Calculated properties

Task: estimate the PBEsol on r2SCAN+rVV10 geometries result for anatase TiO2 (101) (bulk I41/amd, free-standing slab, 6 cation layers) (2×1 cell, bare, doped with 1 Al for Ti and 1 F for O per 39 Å² cell, dopants in the second cation layer) (remark: the same calculation in r2SCAN+rVV10 missed its lab check).
Answer: dopant segregation energy referenced to the central layers of the film (negative values favour segregation) -0.044 eV per Al

Q: What does PBEsol on r2SCAN+rVV10 geometries give for an unsupported 6-cation-layer ZrO2 (-111) slab cleaved from the monoclinic P21/c phase (with 2 H2O taken up on each face, doped with 1 Al for Zr and 1 interstitial H per 44 Å² cell, dopants in the outermost cation layer) (remark: the same calculation in r2SCAN+rVV10 missed its lab check)?
A: The dopant segregation energy referenced to the central layers of the film (negative values favour segregation) is -0.910 eV per Al.

Task: estimate the PBEsol on r2SCAN+rVV10 geometries result for a substrate-free HfO2 film 6 cation layers thick, cut parallel to the (101) plane of the tetragonal P42/nmc crystal (indexed on a 3.6 × 3.6 × 5.2 Å cell, with 2 H2O taken up on each face, doped with 1 Al for Hf and 1 interstitial H per 45 Å² cell, dopants in the outermost cation layer at the face with the lower vacuum level before doping) (remark: the same calculation in r2SCAN+rVV10 missed its lab check; the doped film is only metastable; the doped film is only metastable with the dopants in the middle).
Answer: dopant segregation energy referenced to the central layers of the film (negative values favour segregation) -1.196 eV per Al